First-principles data

- tetragonal Be2LiNa2F7 [P-421m], (110)-oriented surface, top layer Na, then 2 F, from the bulk band edges: HSE06 ionization potential 9.95 eV
- tetragonal ZnPd5Se [P4/mmm], (001)-oriented surface, top layer a half-occupied layer of Se, then 2 Pd: r²SCAN scalar surface stress ½ Tr f (positive if tensile) 1.6 N/m
- monoclinic AuIrSr6 [C2/m]: r2SCAN+rVV10 exfoliation energy 40.2 meV/Å^2, E_exf 268 meV atom⁻¹, N(EF) of the monolayer 0.48 per eV per atom, single-layer work function Φ 2.33 eV, monolayer thickness excluding van der Waals radii 3.95 Å
- monoclinic ScBiSr2O6 [P21/c], Sn-on-Bi substitution: r2SCAN with HSE06 band edges unpaired electron number in the q = +1 state 0.00, unpaired electron number in the q = 0 state 1, unpaired electron number in the q = -1 state 0.00
- orthorhombic Ga2PdSc [Cmcm], (110)-oriented surface, top layer Sc, then Pd: r²SCAN scalar surface stress ½ Tr f (positive if tensile) 1.2 N/m
- tetragonal Sn2ZnMgAs4 [I-4], As vacancy, defect formation energy minimized over growth conditions: r2SCAN+rVV10 with HSE06 band edges defect formation energy at the valence band maximum (q = +1) 1.34 eV, defect formation energy at the valence band maximum (q = 0) 1.64 eV, defect formation energy at the valence band maximum (q = -1) 2.20 eV
- mullite-type Ga2Fe2Bi2O9, (001)-oriented surface, top layer a half-occupied layer of Bi2O2, then 2 O, from the bulk band edges: HSE06 conduction band minimum below the vacuum level 2.38 eV
- orthorhombic PtUGe [Imm2], (001)-oriented surface, top layer 2 Ge, then U: r²SCAN vacuum work function 4.83 eV
- rhombohedral LAO [R-3c], complex formed by an Al vacancy and a Mg-on-Al substitution: HSE06 (remark: the host may rearrange around Mg_Al–v_Al(+2); another spin is within 0.1 eV) net magnetic moment of the defect with charge +2 4 μ_B
- triclinic ordered In0.25Ga1.75O3 [P-1], Ga vacancy, atomic position 2i: 0.16, 0.67, 0.05: HSE06 (remark: further charges may be stable) (3+/2+) triple donor level above the valence band 1.08 eV, (3+/2+) triple donor level below the conduction band 2.86 eV, (2+/0) transition level above the valence band 1.48 eV, (2+/0) transition level below the conduction band 2.46 eV, (0/3−) transition level above the valence band 2.10 eV, (0/3−) transition level below the conduction band 1.84 eV
- YAP (yttrium orthoaluminate), single Al ↔ Y site swap, charge: 0: r²SCAN swap energy ΔE_swap for two nearby atoms 4.91 eV
- monoclinic CaNb2O11P2 [C2/c], (010)-oriented surface, top layer 2 O, then 2 O, from the bulk band edges: HSE06 conduction band minimum below the vacuum level 5.25 eV